First-principles data

ordered Sc<sub>0.4</sub>In<sub>0.2</sub>Al<sub>0.4</sub>N in Immm, +3% uniaxial strain along [100] by r²SCAN+rVV10 -> computed band gap E<sub>g</sub> 1.82 eV
ordered Hf<sub>0.5</sub>Zr<sub>0.5</sub>S<sub>2</sub>, 2D form, on the lattice of HfTiS4 by optB86b-vdW -> harmonic average of the effective mass of holes over crystal directions 0.242 m₀
RbFe<sub>2</sub>Se<sub>3</sub> in Cmcm, on the lattice of CsFe2Se3 by AM05 -> magnetic moment per atom 0.98 μB per atom
R8 Si by PBE -> computed band gap E<sub>g</sub> 0.00 eV; vs expt.: Si (diamond, Fd-3m): band gap = 1.11 eV (298 K)
β-FeB by r2SCAN -> magnetic moment per atom 0.92 μB per atom; vs expt.: saturation moment per atom = 0.56 μB (FeB type, bulk magnetic measurements)
WMoC in Pna2<sub>1</sub> by PET-OMat-S (machine-learned potential) -> ΔH<sub>f</sub> -0.13 eV/atom
TaNbO<sub>5</sub> in Pm, +1% biaxial strain in the (001) plane by PBE (remark: doubtful) -> harmonic average of the effective mass of holes over crystal directions 2.134 m₀
TaNbSe5 in Cm by MACE-MPA-0 (machine-learned potential) -> volume 34.0 Å^3/atom
TiO2 in Fm-3m, on the lattice of HfO2 by TPSS -> computed minimum direct band gap 1.781 eV; vs expt.: unstrained TiO2 (anatase, I41/amd): smallest direct gap = 3.5 eV
WMo2VTeO7 in Cm by PBE+D3(BJ) -> ΔH<sub>f</sub> -1.68 eV/atom
ordered Mg<sub>0.4</sub>Cd<sub>0.4</sub>Hg<sub>0.2</sub>Te in P3m1 by PET-OMat-S (machine-learned potential) -> incompressibility 33 GPa
Ruddlesden-Popper Ba<sub>2</sub>RuO<sub>4</sub>, +1% uniaxial strain along [100] by PBE -> electronic density of states near the Fermi level (within about 0.2 eV) 0.571 states/eV per atom, ΔE vs. the undeformed cell 0.360 meV per atom, uniaxial normal stress (compression negative) 0.876 GPa